Simulation summary

r²SCAN gives Y₃As₂Bi (P3̄m1) (+0.8% biaxial strain parallel to (0001)) a density of states within about 0.2 eV of the Fermi level of 0.148 states/eV per atom, an energy relative to the unstrained cell of 1.369 meV/atom and a mean in-plane stress, positive in tension of 1.019 GPa.
HSE06 gives NbWHfC3 (P3m1) a density of states within about 0.2 eV of the Fermi level of 0.327 states/eV per atom, a shear modulus (Hill average) of 71.46 GPa, a Young's modulus (Hill average) of 193.5 GPa, an elastic constant C11 of 315.4 GPa, an elastic constant C12 of 180.9 GPa and an elastic constant C13 of 164.5 GPa.
HISS+SOC predicts that CuPd₂Hf (I4/mmm) has a density of states within about 0.2 eV of the Fermi level of 0.308 states/eV per atom and a mean Fermi velocity of 6.613 10⁵ m/s.
r²SCAN gives Pt₄CrHf (Pmmm) (remark: not the ground state) a density of states within about 0.2 eV of the Fermi level of 0.694 states/eV per atom, a spin polarisation near the Fermi level of 36.05 % and a largest spin moment on one atom of 3.054 μB.
r²SCAN gives ferrous sulfide (P4/nmm) (ε = +2% along [100], all other strain components zero) a density of states within about 0.2 eV of the Fermi level of 0.444 states/eV per atom and a mean Fermi velocity of 3.545 10⁵ m/s.
r²SCAN predicts that NbRuCN (Amm2) has a density of states within about 0.2 eV of the Fermi level of 0.488 states/eV per atom.
PBEsol predicts that dhcp palladium (remark: doubtful) has a density of states within about 0.2 eV of the Fermi level of 2.148 states/eV per atom and a Drude plasma energy (along c) of 4.408 eV. In experiments on Pd (Fm-3m), the plasma energy is 5.67 eV (from infrared Drude fit, optical).
LAK predicts that Ru₂CaSrGe₂ (P4mm) has a density of states within about 0.2 eV of the Fermi level of 0.307 states/eV per atom.
PBEsol predicts that InPd (Pm3̄m) (+1.5% axial strain in the [111] direction) has a density of states within about 0.2 eV of the Fermi level of 0.352 states/eV per atom, a mean Fermi velocity of 9.916 10⁵ m/s, an energy relative to the unstrained cell of 1.545 meV/atom and a uniaxial stress, positive in tension of 2.126 GPa.
MS-PBEl predicts that In₃Au₂ (P3̄m1) has a density of states within about 0.2 eV of the Fermi level of 0.360 states/eV per atom.
HSE06 gives BiInO₂ (P6₃/mmc) (-2.4% biaxial strain parallel to (112̄0)) a density of states within about 0.2 eV of the Fermi level of 0.130 states/eV per atom and a mean in-plane stress, positive in tension of -6.304 GPa.
LDA gives ZrVW (Imma) a density of states within about 0.2 eV of the Fermi level of 1.190 states/eV per atom.
LAK gives ZnAgMg (P6̄m2) a density of states within about 0.2 eV of the Fermi level of 0.278 states/eV per atom and a mean Fermi velocity of 10.81 10⁵ m/s.
SOGGA predicts that SnGe₃C₂ (P3m1) (at p = 5 GPa) has a density of states within about 0.2 eV of the Fermi level of 0.210 states/eV per atom.
HSE03 gives GaY₃Se₂ (Immm) a density of states within about 0.2 eV of the Fermi level of 0.173 states/eV per atom, a shear modulus (Hill average) of 46.02 GPa, a Young's modulus (Hill average) of 113.7 GPa, a Poisson's ratio (Hill average) of 0.235, a longitudinal speed of sound in a polycrystal of 4.885 km/s and a transverse speed of sound in a polycrystal of 2.873 km/s.
PBEsol+SOC predicts that Sn₃Ag₂Ca (P6/mmm) has a density of states within about 0.2 eV of the Fermi level of 0.406 states/eV per atom.